Calculations on the reaction SiMe3(NMe2) → SiMe3* + NMe2* (dissociative adsorption) on clean wurtzite ZnO(10-10) surface (1.34 nm² cell) with r²SCAN+rVV10 yield a Si-O distance at the transition state (a bond that the reaction forms) of 2.10 Å, a N-Zn distance at the transition state (a bond that the reaction forms) of 1.99 Å, a Si-N distance at the transition state (a bond that the reaction breaks) of 1.94 Å and a lower bound on the transition state's imaginary frequency of 82 cm-1.

With r²SCAN+rVV10, we obtain for the etch step (*Si)3SiF + MeOH(g) → (*Si)3Si(OCH3) + HF(g) (MeOH replacing F) on F-terminated Si(111) (one F per surface Si atom) (1.15 nm² cell) a Si-O distance at the transition state (a bond that the reaction forms) of 1.81 Å, a F-H distance at the transition state (a bond that the reaction forms) of 1.41 Å, a O-H distance at the transition state (a bond that the reaction breaks) of 1.04 Å, a Si-F distance at the transition state (a bond that the reaction breaks) of 2.14 Å and a lower bound on the transition state's imaginary frequency of 237 cm-1.

Calculations on the reaction OH* + EtOH → OEt* + H2O (EtOH = ethanol) on amorphous SiO2 with 4.1 OH per 100 Å² of surface (1.45 nm² cell) with r²SCAN+rVV10 (remark: one patch of a glass that a learned potential made; the saddle covers only part of the step; the slab has a lower form) yield a Si-O distance at the transition state (a bond that the reaction forms) of 1.79 Å, a H-O distance at the transition state (a bond that the reaction forms, shorter of two) of 1.18 Å, a H-O distance at the transition state (a bond that the reaction forms, longer of two) of 1.28 Å, a O-H distance at the transition state (a bond that the reaction breaks, shorter of two) of 1.16 Å, a O-H distance at the transition state (a bond that the reaction breaks, longer of two) of 1.22 Å and a Si-O distance at the transition state (a bond that the reaction breaks) of 1.80 Å.

Calculations on the etch step (*Ge)2(*GeH)SiH + H2O(g) → (*Ge)2SiH(OH) + *GeH2 (H2O breaking the Si-Ge dimer bond) on Si0.5Ge0.5(100)-(2×1) surface, each dimer atom capped by one H (at a site where one Si atom starts bonded to H at 1.49, Ge at 2.38, Ge at 2.39, Ge at 2.44 Å, 1.22 nm² cell) with r²SCAN+rVV10 (remark: one random arrangement of the alloy) yield a Si-O distance at the transition state (a bond that the reaction forms) of 1.93 Å, a Ge-H distance at the transition state (a bond that the reaction forms) of 2.33 Å, a O-H distance at the transition state (a bond that the reaction breaks) of 1.00 Å, a Si-Ge distance at the transition state (a bond that the reaction breaks) of 3.05 Å and a lower bound on the transition state's imaginary frequency of 195 cm-1.

With r²SCAN+rVV10, we obtain for the reaction SiMe(NMe2)3 → SiMe(NMe2)2* + NMe2* (SiMe(NMe2)3 = tris(dimethylamino)(methyl)silane) on amorphous Al2O3 with 7.2 OH per 100 Å² of surface (1.11 nm² cell) (remark: one patch of a glass that a learned potential made; the slab has a lower form) a Si-O distance at the transition state (a bond that the reaction forms) of 1.76 Å, a N-Al distance at the transition state (a bond that the reaction forms) of 2.00 Å, a Si-N distance at the transition state (a bond that the reaction breaks) of 2.52 Å and a lower bound on the transition state's imaginary frequency of 85 cm-1.

With r²SCAN+rVV10, we obtain for the etch step (*N)2(*NH)SiF + H2O(g) + H2O(g) → (*N)2SiF(OH)···*NH2 + H2O(g) (H2O adding across the Si-N back bond (to *NH), with a second H2O as the proton's relay) on (0001) surface of β-Si3N4 with 6.0 NH2 nm⁻² and 6.0 NH nm⁻² (1.50 nm² cell) a Si-O distance at the transition state (a bond that the reaction forms) of 2.54 Å, a O-H distance at the transition state (a bond that the reaction forms) of 1.06 Å, a N-H distance at the transition state (a bond that the reaction forms) of 1.03 Å, a O-H distance at the transition state (a bond that the reaction breaks, shorter of two) of 1.44 Å, a O-H distance at the transition state (a bond that the reaction breaks, longer of two) of 2.34 Å and a lower bound on the transition state's imaginary frequency of 130 cm-1.

With r²SCAN+rVV10, we obtain for the reaction C3H9Si* + H2O → C3H10OSi + H* at a full inhibitor layer of (dimethylamino)trimethylsilane (bound by SiMe3(NMe2) + H* → SiC3H9* + C2H7N; 3.9 per nm²) on amorphous Ta2O5 with 4.7 OH per 100 Å² of surface (1.27 nm² cell) (remark: one patch of a glass that a learned potential made; the slab has a lower form) a Si-O distance at the transition state (a bond that the reaction forms) of 1.83 Å, a H-O distance at the transition state (a bond that the reaction forms) of 1.94 Å, a O-H distance at the transition state (a bond that the reaction breaks) of 0.97 Å, a Si-O distance at the transition state (a bond that the reaction breaks) of 2.20 Å and a lower bound on the transition state's imaginary frequency of 142 cm-1.